Q: What does OFR2 give for TiCu2Sn (P4/mmm) (on the lattice of TiCu2Ge)?
A: The mean density of states in a window of roughly ±0.2 eV centred on EF is 0.633 states/eV per atom and the mean Fermi velocity ⟨vF⟩ is 3.459 10⁵ m/s.

Q: What does MS-PBEl give for MnNi3Ga2 (P-3m1) (-1.5% biaxial strain in the (0001) plane)?
A: The mean density of states in a window of roughly ±0.2 eV centred on EF is 0.583 states/eV per atom, the spin polarization P close to the Fermi level is -23.73 % and the largest on-site spin moment is 3.649 μB.

Task: estimate the PBEsol+D3(BJ) result for Sn2AgZnSr (#119).
Answer: mean density of states in a window of roughly ±0.2 eV centred on EF 0.224 states/eV per atom

Q: What does DFT-HSE06 give for Al2Cr7 (#164)?
A: The mean density of states in a window of roughly ±0.2 eV centred on EF is 0.402 states/eV per atom.

Task: estimate the vdW-DF3-opt1 result for RhW (#51).
Answer: mean density of states in a window of roughly ±0.2 eV centred on EF 0.728 states/eV per atom and mean Fermi velocity ⟨vF⟩ 5.287 10⁵ m/s

Task: estimate the SCAN+rVV10 result for Ni6NbSi (#187).
Answer: mean density of states in a window of roughly ±0.2 eV centred on EF 0.381 states/eV per atom

Task: estimate the DFT-r2SCAN result for AlNbZr (#194).
Answer: mean density of states in a window of roughly ±0.2 eV centred on EF 0.412 states/eV per atom

Q: What does r2SCAN+SOC give for Mo3Nb2Hf (#65) (constrained to the TiNb2Mo3 lattice)?
A: The mean density of states in a window of roughly ±0.2 eV centred on EF is 0.915 states/eV per atom.